CuSb2Xe4F20 [I-4] by r2SCAN+rVV10 => J<sub>s</sub> 0.025 T
Sr<sub>5</sub>Rh<sub>2</sub>Bi [I4/mcm, #140] by r2SCAN => wavelength of the dip in reflectivity 660 nm, reflectance at the dip minimum 39 %
WMo4Si3 [I4/mcm] by r2SCAN => colour parameter L* 77, a* (CIELAB colour) 2, b* -4, chroma (C*<sub>ab</sub>) 5
Pt<sub>4</sub>GaGe [P4/mmm, #123] by r2SCAN => ΔE<sub>f</sub> -0.5 eV per atom
Ba<sub>5</sub>Ag<sub>2</sub>Ga [I4/mcm, #140] by r2SCAN => 4p-projected electron count per Ga site in the occupied bands 3.4, occupied Ga 4p band center relative to the Fermi level -0.79 eV
TbYGeBr<sub>2</sub> [P3m1, #156] by HSE06 (remark: 4f levels left out) => theoretical E<sub>g</sub>^dir 0.91 eV
RbNaThBr<sub>6</sub> [P-31c, #163] by r2SCAN+rVV10 => energy separation between the two highest valence bands 0.00 eV
FrPd<sub>2</sub>S<sub>3</sub> [R-3m, #166] by r2SCAN+rVV10 => conduction-band effective mass parallel to the ab plane 0.40 m_e, conduction-band effective mass along c 1.4 m_e
Fr<sub>4</sub>BiBr [C2/c, #15] by r2SCAN+rVV10 => ΔE<sub>f</sub> -0.9 eV per atom
In<sub>3</sub>O<sub>3</sub>N [R-3m, #166] by r2SCAN => Pugh's ratio B/G 2.68, longitudinal elastic wave velocity (v<sub>l</sub>) 5.85 km/s, transverse elastic wave velocity v<sub>t</sub> 2.92 km/s, Debye sound velocity v<sub>D</sub> 3.28 km/s, Debye temperature θ<sub>D</sub> 408 K, minimum lattice contribution to the thermal conductivity 1.1 W m-1 K-1
CdSnSb<sub>2</sub> [I-42d, #122] by r2SCAN+rVV10 => theoretical band gap 0.0 eV
In2(N2H6)F8·2H2O [P-1] by r2SCAN+rVV10 => ΔE<sub>f</sub> -1.6 eV per atom